Calculated properties

r2SCAN meta-GGA predicts that an O atom (bonded to 1 In, 2 Ga and 1 Zn; 2.97 Å from the defect) at an O vacancy holding two H (charge 0; as two H on metals; the missing O was bonded to 1 In, 1 Ga and 1 Zn; nearest metals Ga at 1.7 Å, Zn at 2.1 Å, In at 2.2 Å, Zn at 3.4 Å and Ga at 3.5 Å) in amorphous indium gallium zinc oxide with an atomic ratio of In:Ga:Zn = 2:1:2 (remark: such values missed their lab check; a learned potential made the glass) has a nuclear quadrupole coupling constant C_Q of ¹⁷O of -2.44 MHz and a η (EFG) of 0.70. PBEsol on rescaled r2SCAN geometries gives an isolated 4.02 nm thick (0001) slab of Re [P6₃/mmc] (18-layer slab at 300 K, current in the [11̄00] direction) (remark: not checked against measurements; a lower magnetic state may have been missed) a ballistic conductance per unit width of 54.5 G₀/nm, a specific ballistic conductance Gb/A of 1.06 ×10¹⁵ S/m², a conductance per unit cross section relative to bulk in the ballistic limit of 0.913 and an electrical conductivity normalized to the bulk value for the same constant relaxation time of 0.883. HSE06 on r2SCAN geometries gives a Zn atom (bonded to 5 O at 1.91 to 2.22 Å) in amorphous indium gallium zinc oxide with an atomic ratio of In:Ga:Zn = 3:2:1 (quenched sample no. 7, free of defects) (remark: such values missed their lab check; a learned potential made the glass) a C_Q (e²qQ/h) of ⁶⁷Zn of 21.8 MHz. r2SCAN meta-GGA predicts that RuSi [Pm3̄m] (pure shear stress on the (110) plane in the [001] direction) (remark: past the first instability in r2SCAN) has a true shear stress at a shear strain of 35% of 16.7 GPa. rev-vdW-DF2 predicts that the band of the symmetric W-F stretch of F bonded to Ru and W (one mode per cell) at the reacting site after the step WF6 → WF5* + F* on (2×2)-O/Ru(0001), 0.25 ML in hcp hollow sites (computational cell 1.0 nm² in area) (remark: such values missed their lab check in r2SCAN+rVV10; the product may have lower forms) has a harmonic vibrational wavenumber ν̃ of 506 cm⁻¹. r2SCAN+rVV10 predicts that the band of the Y-O stretch of OH bonded to Y (one mode per cell) at the reacting site before the step Y-O-H* + HfCl4 → Y-O-HfCl3* + HCl (earlier: YCp3 binds at O-H and loses Cp as CpH, then H2O replaces the grafted group's Cp with OH, releasing CpH (twice)) on SiO₂(101) (α-cristobalite, 4.9 single silanols/nm²) (computational cell 1.6 nm² in area) (remark: one OH had gained or lost an atom beforehand, which the equation doesn't show; noisy force constants) has an axial component of the bond's Cartesian interatomic force constant of 17.0 eV/Å². PBEsol on rescaled r2SCAN geometries predicts that one C atom captured by the Ta monovacancy in TaN [P6̄2m] (energetically preferred inequivalent Ta site, 1-fold N coordination of C, host N moved off the lattice sites) (remark: not checked against measurements; the lowest interstitial has a host atom off its site, which may take a high barrier to reach; in the undisturbed crystal it would dissolve less, bind to vacancies much more strongly and perhaps move faster; includes the vacancy's move to another kind of site; a site further from the vacancy may bind it more) has an Eb of interstitial C to the vacancy (no ZPE, Eb > 0 for attraction) of -0.38 eV and an energy released when the vacancy captures an interstitial C atom (positive if exothermic, with r²SCAN zero-point correction) of -0.37 eV. r2SCAN meta-GGA predicts that C_i near the Al₂O₃/4H-SiC(0001) interface (interface 2, 4H-SiC(0001̄) (C face) against a-Al₂O₃, site 0.5 Å into the Al₂O₃, nearest neighbours 1 C + 3 Si for charge +2 and 2 Al + 1 C + 1 Si for charge -4) (remark: one site in one model; includes a wider rearrangement of the stack; involves a charge that breaks a bond of the interface's own; not converged with the cell's size; the same calculation in HSE06 missed its lab check) has an effective Hubbard correlation energy U of the defect at charge -1 of -0.95 eV and an effective Hubbard correlation energy U of the defect at charge -2 of 1.84 eV. HSE06 ΔSCF on r2SCAN+rVV10 geometries gives an F atom (bonded to Hf of the surface) of reacted MoF6 (split into F5Mo (on Hf and O) and F (on Hf)) on fluorinated monoclinic HfO2(001), with 7.6 bridging F per nm² (coverage 0.95 per nm²) (remark: not checked against measurements; one of several forms of this termination; the surface is metastable, as it has a lower form; other products may be lower) a chemical shift ΔEb of the fluorine 1s binding energy relative to fluorine bonded to molybdenum in MoF₆ vapour of -3.33 eV. DD-PBE0 on HSE06 geometries predicts that the lanthanum-vacancy pair (La_Zr–Va_O) in monoclinic ZrO₂ (charge +2, spin 1/2, on the O site with 3 Zr at a mean 2.09 Å, about C1 symmetry, nucleus: O with 3 Zr at 2.15 to 2.62 Å and 1 O at 2.43 Å, with the most spin) has an isotropic hyperfine interaction with the oxygen-17 nucleus of -44.1 MHz, an anisotropic part b of the ¹⁷O hyperfine interaction (A∥ = a_iso + 2b) of -112 MHz, a CQ(¹⁷O) of -11.9 MHz and a ∫(ρ↑ − ρ↓) dV over the atom's Voronoi cell of 0.742 electrons. rev-vdW-DF2//r2SCAN+rVV10 gives the reaction O-Ti(NMe2)3* + H2O → O-Ti(NMe2)2(OH)* + HNMe2 (co-reactant's ligand exchange; following O-H* + Ti(NMe2)4 → O-Ti(NMe2)3* + HNMe2; the grafted Ti is bonded to two O and one OH of the surface) on non-crystalline Ta₂O₅ with 4.7 surface OH per nm² (slab model with a 1.27 nm² lateral cell) (remark: not checked against measurements; one patch of a glass that a learned potential made) an energy of adsorption before reaction, with negative values for bound states of -0.81 eV and an E_rxn at the most stable site found (separated products vs. separated reactants) of -1.10 eV. harmonic transition-state theory on RPBE//rev-vdW-DF2 predicts that the reaction cyclo[C(CHCH3)CH(O)CHCHCH]* → cyclo[C(CHCH2)CH(O)CHCHCH]* + H* on Rh(100) has a base-10 logarithm of the forward reaction rate constant in s⁻¹ at 200 °C of 7.3, a base-10 logarithm of the forward reaction rate constant in s⁻¹ at 300 °C of 8.3, a base-10 logarithm of the forward reaction rate constant in s⁻¹ at 400 °C of 8.9 and a log10 kb (s⁻¹ per site, unit coverages) at 300 °C of 6.0. DFT-LDA predicts that polar orthorhombic (Pca21) ZrO2 with Ca on 3.12% of the cation sites, compensating vacancies on 1.56% of the O sites and uncompensated vacancies on 3.12% of the O sites (stress-free, one quasi-random Zr31CaO61 cell, uniform polarization reversal through the tetragonal structure) (remark: the same calculation in r2SCAN+rVV10 missed its lab check; real films switch at far lower fields) has an intrinsic coercive field from max. dE/dP along the path, forward switching of 9.7 MV/cm and an intrinsic switching field from the maximum slope of the energy path, backward of 7.8 MV/cm. rev-vdW-DF2 gives the elementary step NiCl₂* → NiCl* + Cl* on NiAl(110) (Al/Ni termination, C₂H₅ precoverage 5.3 nm⁻²) (slab area 0.94 × 10⁻¹⁴ cm² per cell) (remark: this method missed its lab check on clean surfaces' barriers; an adsorbed state may be short-lived; the layer rearranges into a lower form than its reference; the layer has a lower arrangement that the search missed; the saddle has no imaginary mode on a rigid slab; counts from the reactant's rearranged layer; the top may be too high, as its layer is in a higher form than the reactant's) a reverse Ea relative to isolated adsorbed products of 1.04 eV. rev-vdW-DF2 gives Mo(C₆H₆)₂* → Mo(cyclo[CCHCHCHCHCH])(C₆H₆)* + H* on Mo(321) with 6.6 CO per nm² already adsorbed (slab area 1.67 × 10⁻¹⁴ cm² per cell) (remark: this method missed its lab check on clean surfaces' barriers; a bond is so stretched that an adsorbate may be little more than its pieces) a reaction barrier measured from the adsorbed reactant of 0.75 eV. HSE06 hybrid DFT predicts that O on As's site next to Si on As's site in zinc-blende GaAs [F-43m] (charge -1, spin 1/2, about C1 symmetry) (remark: this charge is never the stable one) has a net spin magnetization summed over all As sites of 0.30 electrons, a net spin magnetization summed over all Ga sites of 0.61 electrons, a net spin magnetization summed over all O sites of 0.08 electrons and a net spin magnetization summed over all Si sites of 0.01 electrons. r2SCAN meta-GGA gives a PKA on the Si sublattice of Si₃N₄ (β-Si₃N₄, CN = 4 (N), 182 atoms, T = 0 K, recoil along the Miller–Bravais direction [-0.54 0.06 0.49 -1], 34° from the closest bond vector, passing 0.3 Å from the Si atom 3.0 Å along the path, one MD run at E_PKA = 97.2 eV) (remark: not checked against measurements) a total formation energy of the relaxed residual defects of 20.05 eV. r2SCAN meta-GGA predicts that the tin-fluorine pair (Sn_Si–Fᵢ) in diamond cubic Si (total magnetic moment 0 μB for q = +1 and 1 μB for q = 0, metastable configuration at q = +1) (remark: it has rearranged away from the named sites; one charge is never the lowest (negative U); the pair isn't bound at some charges; from an extrapolated curve; such barriers missed their lab check, and real ones can be far lower) has an electron capture barrier Eb (classical, CCD, initial charge state q = +1) of 0.01 eV, a Marcus barrier for conduction-band electron capture by the +1 charge state of 0.00 eV and an activation barrier for capture of a hole at charge 0, Marcus model of 1.57 eV. rev-vdW-DF2 predicts that Si₃H₈ on Si-terminated CoSi₂(111) pre-covered with 4.0 Cp nm⁻² (slab area 1.49 × 10⁻¹⁴ cm² per cell) (remark: this method missed its lab check on clean surfaces; the layer has a lower arrangement that the search missed; the clean surface's cell may differ in width) has a shift in adsorption energy vs. the clean surface (positive if weaker) of -0.08 eV. r2SCAN-D4/SMD//B3LYP-D4 gives H₃PO₄-mediated Ge–O bond scission in the GeO₂ model cluster Ge(OH)₃-OGe(OH)₃ in water (microsolvated with 1 extra H2O, 1 mol·L⁻¹ etchant, associative (via adduct)) (remark: this method missed its lab check) a Gibbs free energy of the reactant complex relative to the separated reactants at 25 °C of -16.8 kJ mol⁻¹, a ΔG_TS1 referenced to the separate reactants (Ge–O bond making and H transfer, T = 25 °C) of 4.7 kJ mol⁻¹, a relative free energy ΔG of the adduct IM1 at 25 °C (separated reactants taken as zero) of 3.0 kJ mol⁻¹, a Gibbs free energy change from the separated reactants to the second intermediate, an adduct, at 25 °C of 2.3 kJ mol⁻¹, a free energy of the third transition state (2 hydrogen transfers) relative to the isolated reactants at 25 °C of 19.8 kJ mol⁻¹ and an Int3 adduct free energy vs. free reactants (25 °C) of 16.1 kJ mol⁻¹. ωB97X-D3(BJ) gives the gas-phase protolysis Al(CH3)3 + CH3SH → Al(CH3S)(CH3)2 + CH4 a reacting Al-C bond length in reactant 1 of 1.96 angstrom, a first-reactant Mayer bond order for the Al–C bond that undergoes reaction of 1.05, a Hirshfeld charge q_Al in reactant 1 of 0.59 e, a H–S bond length (reacting bond, second reactant) of 1.34 angstrom and a Mayer bond order in reactant 2 of the H–S bond involved in the reaction of 0.98. optB88-vdW//rev-vdW-DF2 predicts that the reaction HfI2* + H* → HfI* + HI* on Hf/N-terminated HfN(100) (remark: the same calculation in rev-vdW-DF2 missed its lab check; freeing the products takes more than this barrier; a reactant or product has no intact minimum) has an Ea relative to separately adsorbed reactants of 3.07 eV. r2SCAN meta-GGA predicts that interstitial platinum diffusion in α-Al₂O₃ [R3̄c] (path: the lowest for long-range travel, charge +2) (remark: a change of spin could lower the barrier; not checked against measurements) has an E_mig of 2.67 eV. a collision-limit estimate on r2SCAN-D4//PBE0-D3(BJ) with Lindemann falloff predicts that the gas-phase reaction CH2CCHNCH2 → CH2NCHCCH + H (remark: not checked against measurements) has a log10 of the upper limit to the rate constant in s⁻¹ at 300 °C in 100 Pa of N₂ of -13.5.